| formula | space group | system | functional | wavenumber of the lowest-lying optical phonon at the Brillouin zone centre (negative if imaginary) [cm^-1] |
|---|---|---|---|---|
| TiV5C4 | P4/m | - | GFN1-xTB (tight binding) | 108.2 |
| Mo3NbCN3 | P3m1 | - | SevenNet-0 (machine-learned potential) | 75.55 |
| Cr3La2Si | P63/mmc | - | DFT (PBEsol) | 69.62 |
| SnNiCo2 | P4/mmm | same cell size and shape as Co2NiGa | HSEsol | 162.4 |